First-principles data

PET-OMAD-S (machine-learned potential) gives BaPbO3 (space group Imma) (+0.5% uniaxial strain along [100]) (remark: without LO-TO splitting) a maximum zone-center phonon frequency (no LO-TO splitting) of 573 cm⁻¹.
PET-OMAD-S (machine-learned potential) predicts that In2Ag2Sb (space group Cm) (remark: without LO-TO splitting) has a maximum zone-center phonon frequency (no LO-TO splitting) of 139 cm⁻¹.
GFN1-xTB (tight binding) gives a 2D form of MoS2 (+2% uniaxial strain along the shortest lattice vector, other dimensions fixed) (remark: without LO-TO splitting) a maximum zone-center phonon frequency (no LO-TO splitting) of 404 cm⁻¹.
SevenNet-l3i5 (machine-learned potential) predicts that ZnPtSi (space group F-43m) (remark: without LO-TO splitting) has a maximum zone-center phonon frequency (no LO-TO splitting) of 185 cm⁻¹.